Simulation summary

| compound | space group | system | functional | remark | result |
|---|---|---|---|---|---|
| V2Mo2O11 | P-1 | - | r2SCAN+rVV10 | - | volume 13 Å³/atom |
| AlSbSiO6 | P312 | - | AFQMC on cohesion (with the RPA's size correction) | - | cohesive energy by AFQMC 5.55 eV per atom; share of the cohesive energy that comes from correlation 39 % |
| CaS2O7 | P21 | - | r2SCAN | - | volume 17 Å³/atom |
| KMg2NiH8 | P-3m1 | - | r2SCAN | - | formation energy -0.2 eV/atom |
| chromium vanadium oxide Cr2VO5 | C2/c | - | r2SCAN | - | volume 10 Å³/atom |
| BaNd2FeO5 | I4/mcm | - | r2SCAN+U | 4f moments left out | net magnetic moment 0.0 μB/atom |
| neptunium antimonide NpSb | Fm-3m | - | r2SCAN+rVV10 | - | formation energy -0.9 eV/atom |
| scandium tungsten oxide ScWO4 | P21/c | - | r2SCAN+U | - | spin polarisation of a current along its best direction 0.0 %; largest altermagnetic splitting 0.00 eV; mean altermagnetic splitting 0.000 eV; lead of the best altermagnetic order over the best other -1.3 meV per magnetic atom |
| Ti-Fe-Ni-Sn compound Ti2FeNi2Sn2 | I-42d | - | PBE | - | formation energy -0.4 eV/atom |
| magnesium cobalt manganese fluoride MgCoMnF6 | P42nm | - | r2SCAN+U | - | volume 12 Å³/atom |
| EuIrZn2Sb | I4mm | - | r2SCAN | - | largest atomic moment 6.78 μB; magnetisation 0.00 T; size of the spin polarisation at Fermi level 0.0 %; lead of parallel spins over the best other order -7 meV per magnetic atom |
| Gd-Zn-Ga compound GdZnGa | P63mc | - | r2SCAN | - | density 7.93 g/cm³; energy above competing phases -55 meV/atom; cohesive energy 3.41 eV/atom; states at Fermi level 0.10 per eV per atom |
| chromium phosphide Cr3P | Pm-3n | - | PBE | - | shear modulus 143 GPa; Young's modulus 363 GPa |
| Sm2MoSiO8 | I-4m2 | temperature: 1200 | PET-OMat corrected by r2SCAN, by classical dynamics | - | mean linear thermal expansion from 300 K to 1200 K in dynamics under a potential corrected by DFT 5.4 10⁻⁶/K |
| ReTcCl8 | P2 | - | r2SCAN+rVV10 | - | calculated least direct gap 1.11 eV |
| tungsten iron cobalt hydride WFeCo2H | P4/mmm | - | r2SCAN | - | largest atomic moment 1.31 μB; magnetisation 0.30 T; size of the spin polarisation at Fermi level 8 %; lead of parallel spins over the best other order 8.7 meV per magnetic atom |
| KNa4F5 | I4/mmm | - | r2SCAN+U | - | calculated band gap 6.6 eV |
| silver manganese fluoride AgMnF3 | I4/mcm | start: HSE06 | spin-polarised G0W0@HSE06 | - | margin from the conduction edge up to the lowest empty d level by G0W0 from HSE06 5.93 eV |
| YbSO4 | Cmcm | - | HSE06 | - | calculated least direct gap 3.32 eV |
| Ba3EuBr4F4 | P4mm | - | r2SCAN | - | density 5.42 g/cm³; energy above competing phases 12 meV/atom; cohesive energy 4.82 eV/atom |
| MnOF | P41212 | - | r2SCAN+U | - | largest atomic moment 3.41 μB; magnetisation 1.44 T; lead of parallel spins over the best other order 11 meV per magnetic atom |
| GaMoO(AsO4)2 | P4cc | - | r2SCAN+U | - | net magnetic moment 0.0 μB/atom |
| ThHgPo3 | Cmcm | - | r2SCAN+rVV10 | - | bulk modulus 48 GPa |
| thulium iridium boride TmIr4B4 | P42/n | - | PBE | - | volume 13 Å³/atom |
| sodium cadmium selenide Na2CdSe2 | C2/m | - | HSE06 | - | formation energy -1.0 eV/atom |
| sodium iron fluoride NaFeF4 | I41/a | - | r2SCAN+U | - | largest atomic moment 3.94 μB; magnetisation 0.00 T; lead of parallel spins over the best other order -10.3 meV per magnetic atom |
| rubidium sodium manganese chloride Rb3NaMnCl6 | R-3m | - | r2SCAN+U+rVV10 | the magnetic order is undecided | net magnetic moment 0.0 μB/atom |
| CsCrICl2 | Fmmm | - | r2SCAN+rVV10 | - | density 4.15 g/cm³; energy above competing phases 61 meV/atom; cohesive energy 3.28 eV/atom |
| Ti-Au compound TiAu2 | Immm | - | r2SCAN | - | density 14.51 g/cm³; energy above competing phases -63 meV/atom; cohesive energy 4.33 eV/atom; states at Fermi level 0.35 per eV per atom |
| Nb2W2Co3 | P6/mmm | - | r2SCAN | - | formation energy 0.0 eV/atom |
| MnRhIr | P4/mmm | - | r2SCAN | - | density 14.22 g/cm³; energy above competing phases 15 meV/atom; cohesive energy 5.57 eV/atom; states at Fermi level 0.76 per eV per atom |
| iron palladium fluoride FePdF6 | P-1 | - | r2SCAN+U | - | net magnetic moment 0.5 μB/atom |